Relaxed structures from a DFT study of AlCl3 adsorbed on Al-terminated RuAl(100) precovered with 16.7 O per nm²

They can include metastable forms and reference structures, such as a clean host or a free molecule. Learned potentials proposed many of the starting structures, and made any amorphous part.

A slab (Al49Cl3O18Ru36), relaxed in rev-vdW-DF2 with the first 48 atoms held:
106
Lattice="10.7907 0 0 -4.1503 9.9606 0 0 0 27.5" pbc="T T F"
Al 0 0 6
Al 4.15 0.83 6
Al 8.3 1.66 6
Al 1.66 2.49 6
Al 5.81 3.32 6
Al -0.83 4.15 6
Al 3.32 4.98 6
Al 7.471 5.81 6
Al 0.83 6.64 6
Al 4.98 7.471 6
Al -1.66 8.3 6
Al 2.49 9.131 6
Ru 2.075 0.415 7.496
Ru 6.225 1.245 7.496
Ru -0.415 2.075 7.496
Ru 3.735 2.905 7.496
Ru 7.886 3.735 7.496
Ru 1.245 4.565 7.496
Ru 5.395 5.395 7.496
Ru -1.245 6.225 7.496
Ru 2.905 7.056 7.496
Ru 7.055 7.886 7.496
Ru 0.415 8.716 7.496
Ru 4.565 9.546 7.496
Al 0 0 8.993
Al 4.15 0.83 8.993
Al 8.3 1.66 8.993
Al 1.66 2.49 8.993
Al 5.81 3.32 8.993
Al -0.83 4.15 8.993
Al 3.32 4.98 8.993
Al 7.471 5.81 8.993
Al 0.83 6.64 8.993
Al 4.98 7.471 8.993
Al -1.66 8.3 8.993
Al 2.49 9.131 8.993
Ru 2.075 0.415 10.489
Ru 6.225 1.245 10.489
Ru -0.415 2.075 10.489
Ru 3.735 2.905 10.489
Ru 7.886 3.735 10.489
Ru 1.245 4.565 10.489
Ru 5.395 5.395 10.489
Ru -1.245 6.225 10.489
Ru 2.905 7.056 10.489
Ru 7.055 7.886 10.489
Ru 0.415 8.716 10.489
Ru 4.565 9.546 10.489
Al 8.31 1.656 11.898
Al 1.626 2.493 11.935
Al 5.882 3.324 11.898
Al -0.771 4.139 11.945
Al 3.286 4.995 11.906
Al 0.84 6.65 11.937
Al 2.462 9.16 11.937
Al 4.13 0.792 11.983
Al 7.491 5.865 12.001
Al -1.643 8.274 12.038
Al 6.554 9.89 11.963
Al 4.994 7.527 12.068
Ru 5.372 5.315 13.314
Ru 1.928 0.378 13.361
Ru -0.446 2.028 13.45
Ru 3.806 2.903 13.359
Ru 7.974 3.731 13.36
Ru -1.134 6.153 13.387
Ru 2.832 7.075 13.429
Ru 4.431 9.67 13.417
Ru 6.25 1.357 13.487
Ru 1.259 4.544 13.467
Ru 0.476 8.741 13.54
Ru 7.07 7.87 13.614
Al 4.098 0.899 14.875
O 0.588 0.962 14.944
O 2.423 3.303 14.853
O 3.882 5.953 14.91
O 5.11 2.423 15.014
O 9.169 3.027 15.005
Al 7.743 5.655 14.962
O 7.436 0.594 15.074
O 1.782 7.968 15.152
Al 0.246 6.914 15.441
Al 5.369 6.874 15.398
O -1.317 5.666 15.648
Al -1.764 8.996 15.588
Al -0.288 4.148 15.691
O 1.207 5.401 15.653
Al 5.991 9.653 15.739
O -3.446 8.439 15.846
Al 2.903 4.756 15.862
Al 3.043 8.979 15.903
Al 1.611 2.038 15.957
O 6.339 5.478 16.082
O 2.878 0.763 16.236
Al 8.26 1.912 16.154
O 4.648 8.278 16.184
Al 5.661 3.728 16.374
O -0.584 8.055 16.599
O 9.403 0.82 16.824
O 0.583 3.12 16.791
O 7.054 2.873 16.896
O 4.059 4.109 16.948
Cl 1.965 9.669 17.779
Al 0.13 8.299 18.204
Cl 1.073 6.454 18.682
Cl -1.079 9.331 19.558

A slab (Al49Cl3O18Ru36), relaxed in rev-vdW-DF2 with the first 48 atoms held:
106
Lattice="10.7907 0 0 -4.1503 9.9606 0 0 0 27.5" pbc="T T F"
Al 0 0 6
Al 4.15 0.83 6
Al 8.3 1.66 6
Al 1.66 2.49 6
Al 5.81 3.32 6
Al -0.83 4.15 6
Al 3.32 4.98 6
Al 7.471 5.81 6
Al 0.83 6.64 6
Al 4.98 7.471 6
Al -1.66 8.3 6
Al 2.49 9.131 6
Ru 2.075 0.415 7.496
Ru 6.225 1.245 7.496
Ru -0.415 2.075 7.496
Ru 3.735 2.905 7.496
Ru 7.886 3.735 7.496
Ru 1.245 4.565 7.496
Ru 5.395 5.395 7.496
Ru -1.245 6.225 7.496
Ru 2.905 7.056 7.496
Ru 7.055 7.886 7.496
Ru 0.415 8.716 7.496
Ru 4.565 9.546 7.496
Al 0 0 8.993
Al 4.15 0.83 8.993
Al 8.3 1.66 8.993
Al 1.66 2.49 8.993
Al 5.81 3.32 8.993
Al -0.83 4.15 8.993
Al 3.32 4.98 8.993
Al 7.471 5.81 8.993
Al 0.83 6.64 8.993
Al 4.98 7.471 8.993
Al -1.66 8.3 8.993
Al 2.49 9.131 8.993
Ru 2.075 0.415 10.489
Ru 6.225 1.245 10.489
Ru -0.415 2.075 10.489
Ru 3.735 2.905 10.489
Ru 7.886 3.735 10.489
Ru 1.245 4.565 10.489
Ru 5.395 5.395 10.489
Ru -1.245 6.225 10.489
Ru 2.905 7.056 10.489
Ru 7.055 7.886 10.489
Ru 0.415 8.716 10.489
Ru 4.565 9.546 10.489
Al 8.307 1.648 11.89
Al 1.644 2.503 11.937
Al 5.912 3.357 11.949
Al -0.749 4.167 11.918
Al 3.272 4.984 11.899
Al 2.461 9.152 11.947
Al 6.561 9.891 11.949
Al 4.142 0.789 11.978
Al 7.46 5.844 12.017
Al 0.803 6.639 11.982
Al 4.983 7.543 12.032
Al -1.627 8.247 12.034
Ru 1.947 0.378 13.338
Ru 5.291 5.384 13.303
Ru -0.415 2.029 13.432
Ru 3.816 2.89 13.365
Ru 8.098 3.716 13.354
Ru 2.862 7.051 13.446
Ru 4.447 9.67 13.411
Ru 6.246 1.359 13.486
Ru 1.254 4.546 13.467
Ru -1.224 6.109 13.49
Ru 7.067 7.91 13.525
Ru 0.469 8.725 13.538
Al 4.109 0.86 14.86
O 0.613 0.961 14.935
O 2.437 3.316 14.872
O 9.321 3.021 15.004
O 3.919 5.98 14.964
O 7.429 0.618 15.086
O 5.129 2.362 15.112
O 1.782 7.954 15.127
Al 0.256 6.886 15.438
Al 5.488 6.904 15.373
Al -1.758 8.904 15.511
Al 7.844 4.851 15.556
Al 6.016 9.67 15.724
Al -0.126 4.128 15.781
O 1.248 5.428 15.799
O -3.474 8.387 15.764
Al 3.064 8.959 15.845
Al 2.924 4.772 15.883
O -1.308 5.509 15.852
Al 8.336 1.905 16.046
Al 1.68 1.995 15.957
O 6.287 5.489 16.142
O 4.687 8.305 16.132
O 2.896 0.681 16.21
Al 5.566 3.73 16.312
O 7.299 3.269 16.565
O -0.596 8.003 16.596
O 9.416 0.837 16.823
O 0.683 3.048 16.86
O 4.025 4.067 17.002
Cl 1.973 9.654 17.731
Al 0.071 8.333 18.203
Cl 0.979 6.545 18.882
Cl -1.134 9.493 19.459

A slab (Al49Cl3O18Ru36), relaxed in rev-vdW-DF2 with the first 48 atoms held:
106
Lattice="10.7907 0 0 -4.1503 9.9606 0 0 0 27.5" pbc="T T F"
Al 0 0 6
Al 4.15 0.83 6
Al 8.3 1.66 6
Al 1.66 2.49 6
Al 5.81 3.32 6
Al -0.83 4.15 6
Al 3.32 4.98 6
Al 7.471 5.81 6
Al 0.83 6.64 6
Al 4.98 7.471 6
Al -1.66 8.3 6
Al 2.49 9.131 6
Ru 2.075 0.415 7.496
Ru 6.225 1.245 7.496
Ru -0.415 2.075 7.496
Ru 3.735 2.905 7.496
Ru 7.886 3.735 7.496
Ru 1.245 4.565 7.496
Ru 5.395 5.395 7.496
Ru -1.245 6.225 7.496
Ru 2.905 7.056 7.496
Ru 7.055 7.886 7.496
Ru 0.415 8.716 7.496
Ru 4.565 9.546 7.496
Al 0 0 8.993
Al 4.15 0.83 8.993
Al 8.3 1.66 8.993
Al 1.66 2.49 8.993
Al 5.81 3.32 8.993
Al -0.83 4.15 8.993
Al 3.32 4.98 8.993
Al 7.471 5.81 8.993
Al 0.83 6.64 8.993
Al 4.98 7.471 8.993
Al -1.66 8.3 8.993
Al 2.49 9.131 8.993
Ru 2.075 0.415 10.489
Ru 6.225 1.245 10.489
Ru -0.415 2.075 10.489
Ru 3.735 2.905 10.489
Ru 7.886 3.735 10.489
Ru 1.245 4.565 10.489
Ru 5.395 5.395 10.489
Ru -1.245 6.225 10.489
Ru 2.905 7.056 10.489
Ru 7.055 7.886 10.489
Ru 0.415 8.716 10.489
Ru 4.565 9.546 10.489
Al 8.32 1.63 11.909
Al 1.621 2.509 11.947
Al 5.909 3.302 11.899
Al -0.763 4.125 11.934
Al 3.306 5.029 11.928
Al 0.844 6.648 11.933
Al 4.132 0.841 11.961
Al 7.504 5.836 11.961
Al -1.679 8.271 11.985
Al 2.469 9.116 11.96
Al 6.539 9.906 11.978
Al 4.999 7.503 12.063
Ru 1.94 0.399 13.349
Ru 5.467 5.337 13.283
Ru 3.804 2.99 13.367
Ru 8.026 3.694 13.359
Ru -1.164 6.141 13.359
Ru 6.26 1.316 13.481
Ru -0.461 2.048 13.473
Ru 1.25 4.582 13.492
Ru 2.854 7.028 13.468
Ru 0.325 8.782 13.493
Ru 4.42 9.582 13.496
Ru 7.154 7.866 13.576
Al 4.102 0.942 14.798
O 2.457 3.479 14.862
Al 7.675 5.644 14.904
O 0.656 1.056 14.961
O 5.117 2.452 14.954
O 1.528 8.008 14.973
O 7.323 0.486 15.11
O 9.132 2.975 15.067
Al 5.184 6.837 15.195
Al 0.097 6.895 15.412
O 4.875 8.568 15.578
O 1.051 5.409 15.692
O -1.435 5.646 15.665
O 3.464 6.578 15.694
Al 3.043 8.648 15.702
Al -1.673 9.062 15.657
Al -0.372 4.126 15.766
Al 1.717 2.154 15.939
O 6.139 5.404 15.857
O -3.336 8.542 15.879
Al 6.181 9.809 15.859
Al 2.781 4.934 16.03
O 2.958 0.841 16.218
Al 8.161 1.823 16.172
Al 5.563 3.672 16.343
O -0.553 8.052 16.656
O 0.627 3.141 16.811
O 9.407 0.865 16.888
O 6.965 2.837 16.887
O 3.97 4.064 16.931
Cl 2.325 9.09 17.815
Al 0.221 8.165 18.249
Cl 0.741 6.188 18.82
Cl -0.738 9.482 19.559

A slab (Al48O18Ru36), relaxed in rev-vdW-DF2 with the first 48 atoms held:
102
Lattice="10.7907 0 0 -4.1503 9.9606 0 0 0 27.5" pbc="T T F"
Al 0 0 6
Al 4.15 0.83 6
Al 8.3 1.66 6
Al 1.66 2.49 6
Al 5.81 3.32 6
Al -0.83 4.15 6
Al 3.32 4.98 6
Al 7.471 5.81 6
Al 0.83 6.64 6
Al 4.98 7.471 6
Al -1.66 8.3 6
Al 2.49 9.131 6
Ru 2.075 0.415 7.496
Ru 6.225 1.245 7.496
Ru -0.415 2.075 7.496
Ru 3.735 2.905 7.496
Ru 7.886 3.735 7.496
Ru 1.245 4.565 7.496
Ru 5.395 5.395 7.496
Ru -1.245 6.225 7.496
Ru 2.905 7.056 7.496
Ru 7.055 7.886 7.496
Ru 0.415 8.716 7.496
Ru 4.565 9.546 7.496
Al 0 0 8.993
Al 4.15 0.83 8.993
Al 8.3 1.66 8.993
Al 1.66 2.49 8.993
Al 5.81 3.32 8.993
Al -0.83 4.15 8.993
Al 3.32 4.98 8.993
Al 7.471 5.81 8.993
Al 0.83 6.64 8.993
Al 4.98 7.471 8.993
Al -1.66 8.3 8.993
Al 2.49 9.131 8.993
Ru 2.075 0.415 10.489
Ru 6.225 1.245 10.489
Ru -0.415 2.075 10.489
Ru 3.735 2.905 10.489
Ru 7.886 3.735 10.489
Ru 1.245 4.565 10.489
Ru 5.395 5.395 10.489
Ru -1.245 6.225 10.489
Ru 2.905 7.056 10.489
Ru 7.055 7.886 10.489
Ru 0.415 8.716 10.489
Ru 4.565 9.546 10.489
Al 8.293 1.693 11.869
Al 5.873 3.324 11.901
Al -0.788 4.131 11.928
Al 3.301 4.978 11.9
Al 0.835 6.65 11.909
Al 6.592 9.896 11.947
Al 4.138 0.808 11.982
Al 1.627 2.48 11.951
Al 7.505 5.86 12.013
Al -1.658 8.249 12.027
Al 2.447 9.153 11.966
Al 5.009 7.529 12.085
Ru 5.384 5.315 13.326
Ru 1.959 0.344 13.385
Ru 3.795 2.914 13.382
Ru 7.97 3.721 13.378
Ru 1.244 4.542 13.444
Ru -1.085 6.126 13.395
Ru 2.826 7.027 13.403
Ru 4.462 9.729 13.354
Ru 6.241 1.372 13.495
Ru -0.475 2.035 13.455
Ru 0.422 8.733 13.517
Ru 7.095 7.864 13.629
Al 4.076 0.876 14.902
O 0.588 0.955 14.911
O 2.395 3.362 14.866
O 3.904 5.953 14.926
O 5.09 2.4 15.03
O 9.152 3.027 15.025
Al 7.762 5.644 14.967
O 7.427 0.617 15.082
O 1.692 7.966 15.129
Al 3.23 8.8 15.289
Al 5.414 6.84 15.449
O -1.306 5.662 15.64
Al -0.27 4.161 15.699
Al 0.226 6.933 15.654
Al 5.972 9.651 15.741
Al -1.793 9.01 15.812
Al 1.582 2.061 15.931
Al 2.893 4.792 15.902
O 1.216 5.46 15.918
O -3.482 8.439 15.859
O 6.375 5.443 16.109
Al 8.256 1.887 16.193
O 4.657 8.257 16.191
O 2.842 0.811 16.259
Al 5.658 3.702 16.396
O -0.601 8.094 16.613
O 9.45 0.836 16.831
O 0.541 3.09 16.799
O 7.026 2.819 16.934
O 4.065 4.122 16.962
